DFT results

Nb₈As₃P₅ [Amm2, No. 38], oxygen substitutional on phosphorus (O_P) (site 4 of 4), 1 in 10
functional: r2SCAN+D3(BJ)-ATM
calculated gap between filled and empty levels: 0.000 eV

HgCrF6 [R-3], Cd substituting for Hg, 1 in 4
functional: HSE
calculated gap between filled and empty levels: 2.824 eV
net spin moment of the cell: 8 μB
largest spin moment on one atom: 1.937 μB

Ga₇P₄Sb₃ [Cm, No. 8]
functional: LDA
calculated gap between filled and empty levels: 0.000 eV

OsGa2 [Fddd], neutral Ga-on-Os antisite, 36-atom cell
functional: r²SCAN
calculated gap between filled and empty levels: 0.000 eV

ReOCl4 [I4], neutral Cl vacancy, 30-atom cell
functional: rVV10
calculated gap between filled and empty levels: 0.310 eV

HfTiS2Se2 [P3m1], Te substituting for S (site 2 of 4), 1 in 12
functional: LDA
calculated gap between filled and empty levels: 0.000 eV

CdSn₃Se₄ [R3̄m, No. 166]
functional: HSE
calculated gap between filled and empty levels: 0.155 eV

ScIn2Ga3N6 [P3m1], Pb substituting for Ga (site 2 of 3), 8.33% Pb
functional: HSE
calculated gap between filled and empty levels: 0.000 eV

Ga₃AlSiO₈ [Cm, No. 8], nitrogen substitutional on oxygen (N_O) (site 6 of 8), 1 in 16
functional: r²SCAN
calculated gap between filled and empty levels: 1.436 eV

AgSnSb [F4̄3m, No. 216]
functional: TM
calculated gap between filled and empty levels: 0.000 eV

AgHg₂TlS₄ [I4̄2m, No. 121]
functional: r2SCAN+rVV10
calculated gap between filled and empty levels: 0.000 eV

HgCdSTe [R3m, No. 160]
functional: HSE
calculated gap between filled and empty levels: 0.049 eV